Task: estimate the HSE06 result for V_O with 2 N substituted for 2 adjacent O near the amorphous SiO2/amorphous InGaZnO4 interface (model 2) (6.6 Å into the amorphous InGaZnO4 from interface 1) (remark: one site in one model; involves a charge at which two N have bonded as N2 or its anion).
Answer: net spin moment of the cell at charge +4 2 Bohr magnetons and maximum Hirshfeld spin moment on a single atom (N), charge state +4 0.80 Bohr magnetons

Q: What does LAK on r2SCAN geometries give for a Ga atom (bonded to 4 O; to 5 O without the defect; 2.26 Å from the defect) at an O vacancy (charge 0; the missing O was bonded to 1 In and 2 Ga; nearest metals Ga at 1.5 Å, In at 1.8 Å, Ga at 2.3 Å, Ga at 3.2 Å and Ga at 3.4 Å) in amorphous In-Ga oxide (In:Ga = 1:5) (remark: such values missed their lab check; a learned potential made the glass)?
A: The ⁷¹Ga quadrupole coupling C_Q (eQV_zz/h) is 22.8 MHz.

Q: What does r²SCAN give for interstitial P in PtAl2 in Fm-3m (P takes a site of Pt and pushes that atom out, under 1 bar each of PH3 and H2, if no compound forms) (remark: not checked against measurements; the lowest interstitial has a host atom off its site, which may take a high barrier to reach; in the undisturbed crystal it would dissolve less, bind to vacancies much more strongly and perhaps move faster; beyond the dilute limit, so only a formal value)?
A: The common logarithm of the equilibrium P-to-host atom ratio in solid solution at 100 °C is 1.6, the common logarithm of the equilibrium P-to-host atom ratio in solid solution at 400 °C is 1.5 and the common logarithm of the equilibrium P-to-host atom ratio in solid solution at 800 °C is 1.7.

Q: What does r2SCAN with semicore states give for an O atom (bonded to 4 In at 2.17 to 2.53 Å) in amorphous indium gallium oxide with an atomic In:Ga ratio of 3:1 (defect-free, quenched sample 6) (remark: such values missed their lab check; a learned potential made the glass)?
A: The ¹⁷O QCC (C_Q) is 3.37 MHz.

Q: What does transition-state theory on HSE06-D3(BJ)//r2SCAN+rVV10 give for the ligand transfer F* + B(CH3)3 → CH3* + BF(CH3)2, which hands CH3 to a top Al atom (originally bonded to 5 F) on (11-20) face of alpha-AlF3 (1.39 nm² cell) (remark: r2SCAN+rVV10 missed its lab check on barriers; the products lie above the transition state)?
A: The log10 of the reaction rate per free site (s⁻¹) from the gas at 1 Torr and 150 °C is 1.4, the log10 of the reaction rate per free site (s⁻¹) from the gas at 1 Torr and 250 °C is 1.1, the log10 of the reaction rate per free site (s⁻¹) from the gas at 1 Torr and 350 °C is 0.9, the log10 of the rate constant (s⁻¹) from the adsorbed state at 150 °C is 9.7, the log10 of the rate constant (s⁻¹) from the adsorbed state at 250 °C is 10.6 and the log10 of the rate constant (s⁻¹) from the adsorbed state at 350 °C is 11.2.

Task: estimate the PBEsol + Landauer transport result for W substituted for Si at the (113) twin boundary in TiSi2 (C54 structure) (1.4 solute atoms per nm², with a the shortest axis and c the longest) (remark: the same calculation in r2SCAN missed its lab check on pure metals' clean boundaries; may not be converged).
Answer: additional specific resistance due to the solute 0.050 fΩ m², areal resistance 1.71 fΩ m², mean electron reflection probability 50.6 % and Landauer–Büttiker conductance per unit area 0.2965 ×10¹⁵ S/m²

Q: What does rev-vdW-DF2 give for P adlayer on θ-CuAl2(101) (Al/Cu termination) (1.41 nm² cell) (remark: the surface itself rearranges; at best metastable in rev-vdW-DF2; may be far too high, as forms that rebuild the surface were set aside)?
A: The eΦ at an adsorbate coverage of 14.9 per nm² is 4.99 eV and the layer-averaged Bader charge of the adsorbates at a surface density of 14.9 nm⁻² is -0.81 e.

Task: estimate the r²SCAN result for an O atom (bonded to 2 In and 2 Zn; to 1 In and 2 Zn without the defect; 2.57 Å from the defect) at interstitial H (charge -1; as H on metal; nearest metals Zn at 1.7 Å, In at 1.9 Å, Zn at 2.2 Å, Zn at 3.3 Å and In at 3.5 Å) in amorphous oxide with a metal composition of In:Ga:Zn = 5:1:6 (remark: such values missed their lab check; a learned potential made the glass; usually not the lowest form at this charge).
Answer: ¹⁷O QCC (C_Q) 2.76 MHz and EFG asymmetry parameter η 0.56

Q: What does r2SCAN with half a core hole give for an O atom (neighbours Ga at 2.01 Å (which has 4 O), Ga at 2.01 Å (4 O), Zn at 2.06 Å (4 O), Zn at 2.14 Å (4 O); 2.21 Å from the defect) at an O vacancy (charge +2; the missing O was bonded to 1 In, 1 Ga and 2 Zn; nearest metals Zn at 2.1 Å, Zn at 2.2 Å, In at 2.4 Å, Ga at 2.5 Å and In at 3.0 Å) in amorphous oxide with a metal composition of In:Ga:Zn = 2:1:3 (remark: such values missed their lab check; a learned potential made the glass)?
A: The E_onset(with defect) − E_onset(without defect) for the same atom's O K-edge absorption is -0.20 eV and the change in oxygen K-edge X-ray absorption centroid energy from that of the same atom without the defect is -0.57 eV.

Q: What does binary-encounter-Bethe (BEB) theory on G0W0 levels//ωB97X-D3(BJ) give for gaseous ZnEt(nBu) (name: butyl(ethyl)zinc) (remark: not checked against measurements)?
A: The 70 eV total electron ionisation (EI) cross-section is 21.1 Å², the 100 eV total electron ionisation (EI) cross-section is 20.7 Å², the 200 eV total electron ionisation (EI) cross-section is 16.8 Å², the 500 eV total electron ionisation (EI) cross-section is 10.2 Å² and the 1000 eV total electron ionisation (EI) cross-section is 6.31 Å².

Task: estimate the r²SCAN result for an O atom (bonded to 4 Zn; to 5 Zn without the defect; 3.43 Å from the defect) at interstitial H (charge -1; as a hydroxyl; nearest metals Zn at 2.2 Å, Zn at 2.4 Å, Zn at 2.5 Å, Zn at 2.5 Å and Zn at 2.6 Å) in amorphous indium zinc oxide with an atomic In:Zn ratio of 1:2 (remark: not checked against measurements; a learned potential made the glass; it may ionize in a larger cell; metals trap two of the electrons, and in HSE06 such forms are almost never as stable as charge +1; includes a lasting rearrangement of the glass; without the cell's charged background, about 0.2 eV higher per unit of positive charge; with the core hole its sign may differ).
Answer: O 1s BE shift (initial state only) vs. mean O BE of the defect-free film 0.29 eV and initial-state O 1s core-level binding energy shift relative to the same atom in the defect-free structure 0.30 eV

Task: estimate the binary-encounter-Bethe (BEB) theory on G0W0 levels//ωB97X-D3(BJ) result for gaseous Ru(CO) (name: carbonylruthenium) (remark: not checked against measurements).
Answer: total electron-impact ionization cross section at the peak 11.1 Å² and E(σ_max) for electron-impact ionization 74 eV

Task: estimate the rev-vdW-DF2 result for the reaction NH3* → NH2* + H* on Mo(321) precovered with 1.8 acac per nm² (1.67 nm² cell, acac: acetylacetonate) (remark: this method missed its lab check on clean surfaces' barriers; the layer has a lower arrangement that the search missed).
Answer: transition-state energy relative to the adsorbed reactant 0.66 eV and reverse activation barrier from the separately adsorbed products 2.10 eV

Task: estimate the PBE0-D3(BJ) result for the gas-phase reaction HfCpCl3 → HfCpCl2 + Cl (remark: not checked against measurements).
Answer: ΔS at 298 K and 1 bar 130 J/(mol K)

Task: estimate the RPBE ΔSCF on r2SCAN+rVV10 geometries result for a surface Ir atom (bonded to 9 Ir, and to Si of the adsorbate; 0.1 Å above the adsorbate-free surface's top heavy atom) beside reacted SiH2(NHtBu)2 (split into C8H20N2Si (on Ir) and 2 × H (on Ir)) on pristine iridium (111) substrate (coverage 0.63 per nm²) (remark: its lab check passed, but had no case like this; other products may be lower).
Answer: BE(Ir 4f7/2) relative to the Fermi edge with single-line experimental calibration 60.43 eV and Ir 4f7/2 BE shift from the substrate signal -0.38 eV

Q: What does r²SCAN give for a Ga atom (neighbours O at 1.83, 1.87 and 1.91 Å; H at 1.65 Å; nearest metal Zn at 2.89 Å; 1.65 Å from the defect) at an O vacancy holding one H (charge -1; as H on metal; the missing O was bonded to 2 Ga and 1 Zn; nearest metals Ga at 1.4 Å, Zn at 1.8 Å, Ga at 2.2 Å, Ga at 3.1 Å and Ga at 3.2 Å) in amorphous gallium zinc oxide with an atomic Ga:Zn ratio of 2:1 (remark: such values missed their lab check; a learned potential made the glass; metals trap two of the electrons)?
A: The ⁷¹Ga quadrupole coupling C_Q (eQV_zz/h) is 25.9 MHz and the EFG asymmetry parameter η is 0.58.

Q: What does RPBE on r2SCAN geometries give for one impact of a neutral 25 eV He atom on pristine tungsten (100) surface (incident along the normal, on a line that passes 0.90 Å from W at the top and 1.31 Å from W 1.5 Å below the top, slab at 0 K, at the moment of the greatest force on the projectile) (remark: not checked against measurements; one trajectory, not a mean)?
A: The potential energy referenced to the undisturbed surface and a distant projectile is 20.37 eV.

Task: estimate the r2SCAN+rVV10 on r2SCAN geometries result for an extra Y atom in hydrogenated amorphous silicon carbide (SiC:H) with 42% H (Fermi level at mid-gap) (remark: not checked against measurements; the glass is a bond-switching model).
Answer: preferred charge state 1 e

Q: What does PBEsol on HSE06 geometries give for Fe on the In site in zinc-blende InP (charge -1, spin 2, about D2d symmetry, nucleus: P with 1 Fe at 2.43 Å and 3 In at 2.54 to 2.55 Å, 2.43 Å from the atom with the most spin, mean of 4 alike) (remark: a mean over unlike nuclei or directions; another electronic state than HSE06's)?
A: The ∫(ρ↑ − ρ↓) dV over the atom's Voronoi cell is 0.070 electrons.

Q: What does HSE06 on r2SCAN geometries give for an O atom (bonded to 3 In; 2.84 Å from the defect) at interstitial H (charge -1; as H on metal; nearest metals In at 1.8 Å, In at 2.0 Å, In at 3.1 Å, In at 3.2 Å and In at 3.2 Å) in amorphous In2O3 (remark: such values missed their lab check; a learned potential made the glass; usually not the lowest form at this charge)?
A: The ¹⁷O QCC (C_Q) is 5.92 MHz.

Q: What does r2SCAN+rVV10 give for a bilayer of ZrSSe (S-Zr-Se from the bottom) on ZrSe2 with its upper layer shifted 1/6 of the cell's long diagonal from AbC CaB stacking (sites lettered from the bottom, anions in capitals, strained to a common lattice, AbC AbC is at 1/3) (remark: not checked against measurements)?
A: The interlayer sliding energy measured from the AbC AbC registry is 50.55 meV per unit cell, the distance from the top atomic plane of the lower layer to the bottom atomic plane of the upper layer is 3.390 angstrom and the electrostatic potential difference (vacuum above minus vacuum below) is -79.1 mV.

Task: estimate the r2SCAN+rVV10 result for Nb on the Ge site in alpha-GeSe in #62 (remark: the spin is unsure).
Answer: Nb site-projected magnetic moment inside the PAW augmentation sphere, defect charge +1 1.35 Bohr magnetons, Nb site-projected magnetic moment inside the PAW augmentation sphere, defect charge 0 1.75 Bohr magnetons, Nb site-projected magnetic moment inside the PAW augmentation sphere, defect charge -1 1.32 Bohr magnetons and Nb site-projected magnetic moment inside the PAW augmentation sphere, defect charge -2 0.66 Bohr magnetons

Task: estimate the r²SCAN result for heavily Mg-doped Si3Ge (P-4m2) with 6.25% substitution on the Ge sublattice (7.5×10²⁰ cm⁻³) (ordered alloy, periodic array of neutral dopants, at the undoped r2SCAN lattice, no spin-orbit coupling) (remark: not checked against measurements; its carriers are neither clearly free nor bound; the valence band edge is ill-defined).
Answer: calculated average in-gap impurity band energy relative to the VBM 0.09 eV, calculated low-energy edge of the impurity band in the forbidden gap, measured from the VB top -0.14 eV, calculated upper edge of the dopant-induced band in the gap with respect to the valence-band maximum 0.28 eV, fractional occupancy f of the in-gap impurity band 26 %, fraction of the in-gap impurity band localized on Mg 4 % and projection of the in-gap impurity band onto the atoms adjacent to Mg 28 %

Q: What does r2SCAN+rVV10 give for a single Mn adatom at a close-packed step of Ag(100) (remark: this method missed its lab check on barriers)?
A: The terrace hopping barrier, upper terrace is 0.485 eV, the barrier to adatom hopping along the ascending step edge, on the lower terrace side is 0.337 eV, the interlayer hopping barrier Ea, upper step edge → lower terrace is 0.684 eV, the ΔEES for the hopping mechanism, ETS(descent) − ETS(terrace) is 0.295 eV, the exchange barrier for interlayer transport down the step, measured from the upper-edge site is 0.373 eV and the Ehrlich–Schwöbel barrier via atomic exchange (saddle-point energy at the step minus that on the terrace) is -0.016 eV.

Q: What does LAK on r2SCAN geometries give for an O atom (bonded to 2 In, 1 Ga and 1 Zn; 2.90 Å from the defect) at interstitial H (charge -1; as H on metal; nearest metals Zn at 1.6 Å, In at 1.9 Å, Zn at 2.5 Å, Ga at 3.5 Å and Ga at 3.5 Å) in amorphous form of InGaZnO4 (remark: such values missed their lab check; a learned potential made the glass; usually not the lowest form at this charge)?
A: The ¹⁷O QCC (C_Q) is 1.57 MHz.

Task: estimate the r²SCAN result for an extra Ir atom in hydrogenated amorphous silicon carbide (SiC:H) with 42% H (charge 0, mean over cells' lowest sites) (remark: the glass is a bond-switching model; charge or spin leaves the guest in some cells).
Answer: total magnetization 1 Bohr magnetons

Task: estimate the r2SCAN on HSE06 geometries result for Tc on Si's site in zinc-blende SiGe in F-43m (an ordered alloy, charge 0, spin 1/2, about D2d symmetry, nucleus: Tc with 4 Ge at 2.42 to 2.43 Å, part of the defect and with the most spin) (remark: transition-metal guests' couplings missed their lab check; the orbital term is left out, and may be large).
Answer: ⁹⁹Tc Fermi contact coupling -164 MHz and technetium-99 anisotropic hyperfine coupling b (A∥ = a + 2b) 78.5 MHz

Q: What does binary-encounter-Bethe (BEB) theory on G0W0 levels//ωB97X-D3(BJ) give for gaseous AlBr3(NHMe2) (name: tribromo(dimethylamine)aluminium) (remark: not checked against measurements)?
A: The 12 eV total electron ionisation (EI) cross-section is 1.36 Å², the 15 eV total electron ionisation (EI) cross-section is 4.96 Å², the 20 eV total electron ionisation (EI) cross-section is 10.8 Å², the 30 eV total electron ionisation (EI) cross-section is 18.2 Å², the 50 eV total electron ionisation (EI) cross-section is 23.5 Å² and the 70 eV total electron ionisation (EI) cross-section is 24.0 Å².

Task: estimate the r2SCAN on HSE06 geometries result for a substitutional Ni impurity in cubic diamond (C) (charge -1, spin 3/2, about Td symmetry, nucleus: C with 4 C at 1.54 to 1.55 Å, 2.95 Å from the atom with the most spin, mean of 12 alike) (remark: in a test radical the isotropic part was over 25% off the all-electron value).
Answer: A_iso(¹³C) 2.84 MHz and b(¹³C) (where A∥ = a + 2b) 0.41 MHz

Task: estimate the transition-state theory on RPBE with r2SCAN+rVV10's prefactor result for an isolated Sn adatom at the B-type step (triangular microfacet) on Au(111) (remark: the same calculation in r2SCAN+rVV10 missed its lab check on barriers; only a scale, as the barrier is under 3 kT).
Answer: rate constant k(25 °C) per path for terrace hops 1.6e+11 s⁻¹, rate constant k(100 °C) per path for terrace hops 2.6e+11 s⁻¹, rate constant k(250 °C) per path for terrace hops 4.5e+11 s⁻¹ and rate constant k(400 °C) per path for terrace hops 6.1e+11 s⁻¹

Q: What does PBEsol ΔSCF on r2SCAN geometries give for a Zr–Cu defect pair (Zr_Hf–Cu_i) in monoclinic HfO2 in #14 (charge -1, atom: O with 1 Cu at 2.02 Å, 2 Hf at 2.08 to 2.15 Å, 1 Zr at 2.17 Å and 1 O at 2.55 Å, 2.0 Å from the defect) (remark: such values missed their lab check)?
A: The O 1s core-level shift relative to the same site in the perfect crystal is -0.34 eV and the O 1s XPS chemical shift vs. the mean of all oxygen sites in the defect-free crystal is -0.57 eV.

Q: What does rev-vdW-DF2//r2SCAN+rVV10 give for the etch step *AlCl + HCl(g) → *AlCl-Cl + H (on 1 Cl) (HCl splitting its H-Cl bond; once the site has reacted with 1 HCl) on amorphous-phase Al2O3 with a clean, unfunctionalized surface (at a site with one Al that starts bonded to O at 1.71, O at 1.79, O at 1.82 and Cl at 2.11 Å, 1.11 nm² cell) (remark: not checked against measurements; one patch of a glass that a learned potential made; other bonds change too; the product isn't quite the equation's)?
A: The reaction energy ΔEr (product relative to isolated reactants) is -0.38 eV.